an isolated Cu atom adsorbed on 1L-WS2 at +1.5% biaxial strain was studied in DFT (PBEsol) (remark: the same calculation in r2SCAN+rVV10 missed its lab check on barriers), where its E_d (hopping, easiest direction) equals 0.294 eV.
Within optB88-vdW//rev-vdW-DF2, cyclo[CCH2CH2CHCCH2CHCH] adsorbed on Rh(100) (remark: the same calculation in rev-vdW-DF2 missed its lab check) is found to have a reaction energy of formation from gaseous CH4 and gaseous H2 of 6.35 eV.
a single Au adatom at an A step (with a square microfacet) of Pt(111) was studied in transition-state theory on PBEsol (remark: the same calculation in r2SCAN+rVV10 missed its lab check on barriers; the prefactor is assumed, and may be tenfold off), where its exchange rate per path for step descent at 25 °C equals 4.2 s⁻¹, its exchange rate per path for step descent at 100 °C equals 870 s⁻¹, its exchange rate per path for step descent at 250 °C equals 380000 s⁻¹ and its exchange rate per path for step descent at 400 °C equals 1.1e+07 s⁻¹.
A surface O atom (bonded to 4 La; 0.9 Å below the adsorbate-free surface's top heavy atom) beside reacted SiCl4 (split into Cl3Si (on La and O) and Cl (on La)) on clean hexagonal La2O3(0001) (surface coverage 0.83 nm⁻²) was studied in HSE06 ΔSCF on r2SCAN+rVV10 geometries (remark: its lab check passed, but had no case like this; the substrate's O line converged slowly; other products may be lower; a little less sure, as it converged slowly), where its E_B(O 1s) − E_B(substrate O 1s) equals -0.21 eV.
The nearest metal to an H on metal at an O vacancy holding one H (charge +1) in a-In–Ga–Zn–O with cation ratio In:Ga:Zn = 2:1:1 was studied in LAK on r2SCAN geometries (remark: such values missed their lab check; a learned potential made the glass), where its gallium-71 quadrupolar coupling magnitude C_Q averaged across 8 sites where the atom is gallium equals 18.6 MHz, its minimum absolute ⁷¹Ga quadrupolar coupling constant C_Q among 8 sites where that atom is Ga equals 6.0 MHz, its max abs(C_Q) of ⁷¹Ga for 8 sites with Ga as that atom equals 27.0 MHz and its 1σ scatter in the magnitude of C_Q(⁷¹Ga) over 8 sites occupied by Ga equals 6.5 MHz.
Within HISS + one-dimensional multiphonon theory with HSE06 coupling, a Bi_Ti center in anatase titanium dioxide (No. 141) (total magnetic moment 1 μB for q = 0 and 0 μB for q = -1) (remark: one charge is never the lowest (negative U); the host also self-traps holes; other routes probably dominate; such values missed their lab check badly, and real capture can be far faster) is found to have a direct multiphonon-emission cross section for valence-band hole capture at room temperature, q = -1 of 1.4e-24 cm².
Within HSE06 hybrid DFT, H interstitial near the interface between Al2O3 and In-terminated InAs(001) (2.1 Å into the InAs from interface 2, the lower cation-terminated (001) face of InAs against Al2O3, bonded to 1 As at charge +1, bonded to 1 In at charge -1) (remark: one site in one model; shallow levels aren't counted; includes a wider rearrangement of the stack) is found to have a charge state stable throughout the band gap of InAs of 1 e.
K on Ga's site in α-Ga2O3 (R-3c) was studied in r2SCAN with HSE06 band edges + a polaron self-interaction correction, where its zero-phonon transition energy for electron capture by the q = -1 defect equals 2.16 eV, its relaxation energy for electron capture in charge state -1 equals 1.29 eV, its mean phonon energy E_ph for capture of an electron by the -1 charge state equals 68 meV, its lower bound on the Huang–Rhys factor S for electron capture in charge state -1 equals 19.1, its classical energy barrier to non-radiative electron capture by the defect in charge state -1 equals 0.14 eV and its emission bandwidth at room temperature for electron capture by a center of charge -1 equals 0.75 eV.
Within HSE06 on r2SCAN geometries, a Ga atom (bonded to 4 O; 2.74 Å from the defect) at an O vacancy holding one H (charge +1; as H on metal; the missing O was bonded to 1 In and 2 Ga; nearest metals Ga at 1.7 Å, In at 2.2 Å, Ga at 2.8 Å, Ga at 3.0 Å and Ga at 3.3 Å) in amorphous indium-gallium oxide (1:5 In:Ga) (remark: such values missed their lab check; a learned potential made the glass; includes a lasting rearrangement of the glass) is found to have a nuclear quadrupole coupling constant C_Q of ⁷¹Ga of 25.4 MHz.
the reaction H2* → 2 H* on Al/Sc-terminated Al3Sc(111) precovered with 8.6 CH3 per nm² (1.16 nm² cell) was studied in r2SCAN+rVV10//rev-vdW-DF2 (remark: not checked against measurements), where its ΔE of reaction with adsorbates at infinite separation equals -0.54 eV.
Within DFT (PBEsol), the band of the antisymmetric C-H stretch of CH3 bonded to N (the lower in wavenumber of 2 such; 2 modes per cell) at the reacting site before the step O-H* + O-SiMe2(NMe2)* → (O)2SiMe2* + HNMe2 (earlier: SiMe2(NMe2)2 binds at O-H and loses NMe2 as HNMe2) on hydroxylated α-Al2O3(0001), with 15.3 bridging OH per nm² (1.4 nm² cell) (remark: not checked against measurements; rough, from few k-points) is found to have an IR intensity per cell summed over both in-plane directions of 380 km/mol.
Within DFT (PBEsol), a single Ta adatom at an A step (with a square microfacet) of Al(111) (remark: the same calculation in r2SCAN+rVV10 missed its lab check on metal adatoms; a lower site may have been missed; the adatom is metastable, as it's lower once it enters or rearranges the surface) is found to have an adsorption energy at the base of the step, with respect to an isolated atom (negative means binding) of -6.702 eV.